formula & space group & system & functional & remark & surface energy [J m-2] \\
\hline
Al$_{2}$Ge$_{2}$O$_{7}$ & C2/c & (11$\bar{1}$)-oriented surface & DFT (r2SCAN) & - & 1.18 \\
In$_{3}$BiS$_{6}$ & P2$_{1}$/m & (20$\bar{1}$)-oriented surface & r²SCAN+rVV10 & - & 0.41 \\
ordered CdSe$_{0.875}$S$_{0.125}$ & F$\bar{4}$3m & (211)-oriented surface & DFT (r2SCAN) & - & 0.59 \\
Cu$_{3}$CoLa$_{4}$ & Pm & (210)-oriented surface & r²SCAN+rVV10 & - & 1.04 \\
V$_{5}$Ge$_{3}$ & I4/mcm & (101)-oriented surface & DFT (r2SCAN) & - & 1.79 \\
columbite-type V$_{2}$ZnO$_{6}$ & - & (111)-oriented surface & r²SCAN+rVV10 & - & 0.91 \\
HgAg$_{2}$SiTeSe$_{3}$ & P1 & (010)-oriented surface & r²SCAN+rVV10 & - & 0.38 \\
InCuMg & F$\bar{4}$3m & (111)-oriented surface & r²SCAN+rVV10 & - & 1.02 \\
Nb$_{2}$Cu$_{3}$O$_{8}$ & P$\bar{1}$ & (001)-oriented surface & DFT (r2SCAN) & - & 0.77 \\
L21 Ni$_{2}$MgSb & - & (331)-oriented surface, no spin & DFT (r2SCAN) & perhaps lowered by a distortion & 0.87 \\
Au$_{6}$Ca$_{2}$Sb & P$\bar{3}$ & (0001)-oriented surface & DFT (r2SCAN) & - & 0.57 \\
CaSiTeO$_{6}$ & P312 & (11$\bar{2}$2)-oriented surface & DFT (r2SCAN) & - & 1.19 \\
rock-salt InSb & Fm$\bar{3}$m & (100)-oriented surface & r²SCAN+rVV10 & - & 0.50 \\
NiAs-type TiSb & P63/mmc & (10-10) surface & DFT (r2SCAN) & - & 1.11 \\
TaSc$_{2}$C$_{3}$ & Immm & (010)-oriented surface & DFT (r2SCAN) & - & 1.55 \\
KCu2S3 & P21/c & (101) surface & DFT (r2SCAN) & perhaps lowered by a distortion & 0.26 \\